Computed values

[DFT (r2SCAN)] Mg2Cd6S3Se5 [Cm, monoclinic], Se_S^0 defect (site 3 of 3), 32-atom host supercell, chemical potentials taken from the elemental phases: defect formation energy = 0.14 eV
[PET-OMat-S (machine-learned potential)] ZrSn3Se8 [P-1, triclinic], Cl_Se defect (site 1 of 4), on 1 of 16 sublattice sites (remark: doubtful: it includes the strain energy of another functional's geometry): ΔE_sub = -1.39 eV
[DFT (PBEsol)] CaPdZnGa [R3m, rhombohedral]: atomic volume = 20.3 Å³ per atom
[DFT (PBEsol)] Rh5CoAl4 [P4/mmm], (110) surface, 6.3 Å film: workfunction = 4.86 eV
[hybrid DFT (HSE06)] Ca3Pd2Au [P4/mmm]: theoretical Eg = 0.00 eV
[hybrid DFT (HSE06)] Mg5Pt2 [C2/c, monoclinic], (001) surface plane, 3.7 Å slab: theoretical Eg = 0.00 eV
[DFT (r2SCAN)] SmCo2B2 [I4/mmm, tetragonal]: atomic volume = 12.6 Å³ per atom
[DFT (r2SCAN)] Hf2RuZn [P4/mmm], (110) surface, 9.1 Å film: surface energy = 1.94 J m-2
[r2SCAN+SOC] Zr2NbCN2 [I4/mmm, tetragonal], V_Zr^0 defect, 30-atom host supercell, chemical potentials taken from the elemental phases (remark: doubtful: it includes the strain energy of another functional's geometry): defect formation energy = 3.26 eV
[MS2] Rb2TeSe2 [Cmc21] (remark: doubtful: it includes the strain energy of another functional's geometry): formation energy from the elements = -0.92 eV/atom
[vdW-DF2] CoPt9Pd2 [P4/mmm, tetragonal], Ru_Co defect, on 1 of 4 sublattice sites (remark: not the ground state; doubtful): total magnetization of the cell = 10.88 Bohr magnetons
[DFT (PBEsol)] Sc4PdGa3 [P4/mmm, tetragonal], (110) surface plane, 11.7 Å slab: workfunction = 3.88 eV
[r2SCAN+D3(BJ)] Ba3MgTaNbO9 [P3m1, trigonal], Ba_i^0 defect, 30-atom supercell (remark: doubtful: the cell isn't fully relaxed): theoretical largest energy gap near the Fermi level = 2.009 eV, theoretical energy separation between the highest filled and lowest empty states = 0.185 eV
[DFT (r2SCAN)] Pd4Ag2Au [C2, monoclinic]: mean nearest-neighbour (NN) distance of gold for a coordination number of 12 = 2.828 Å, mean nearest-neighbour (NN) distance of silver for a coordination number of 12 = 2.827 Å
[DFT (r2SCAN)] Sc8C3O [R-3m, rhombohedral]: a-axis lattice constant = 6.583 Å, c-axis length = 16.28 Å
[vdW-DF3-opt1] InGa4PAs4 [R3m, rhombohedral] (remark: doubtful: it includes the strain energy of another functional's geometry): formation energy from the elements = -0.27 eV/atom
[DFT (PBEsol)] Fe5Pb [P2/m, monoclinic]: atomic volume = 12.9 Å³ per atom
[mBEEF] HgZn6Te7 [P1, triclinic], I_Te defect (site 1 of 7), on 1 of 14 sublattice sites (remark: doubtful: it includes the strain energy of another functional's geometry): ΔE_sub = 1.02 eV
[DFT (r2SCAN)] L12 TiIr3 [Pm-3m], W substituting for Ti, 1 in 8: ΔE_sub = 1.20 eV
[BEEF-vdW] monoclinic AlNbO4 [C2/m, monoclinic], Ir_Nb defect, doped with 25% iridium: total magnetization of the cell = 2 Bohr magnetons, maximum site-projected spin moment = 1.036 Bohr magnetons
[PET-MAD-S 1.6 (machine-learned potential)] La2GaAlSi4 [Amm2, orthorhombic]: formation energy from the elements = -0.48 eV/atom
[DFT (PBEsol)] CsCdBiBr6 [P312, trigonal] (remark: doubtful): electron band mass = 0.90 m_e
[hybrid DFT (HSE06)] Ba3MgFe2O9 [P-3m1], neutral O vacancy (next to 2 Fe), 30-atom cell: theoretical largest energy gap near the Fermi level = 1.116 eV, theoretical energy separation between the highest filled and lowest empty states = 1.116 eV, total magnetization of the cell = 0.000 Bohr magnetons, maximum site-projected spin moment = 3.344 Bohr magnetons
[DFT (r2SCAN)] Ba6AlIn3O12 [Amm2, orthorhombic]: crystallographic density Dx = 6.261 g cm⁻³, average nearest-neighbour interatomic distance = 2.198 Å, a-axis lattice constant = 5.825 Å, b-axis lattice constant = 5.825 Å, c-axis length = 21.69 Å, mean nearest-neighbour (NN) distance of indium for a coordination number of 5 = 2.131 Å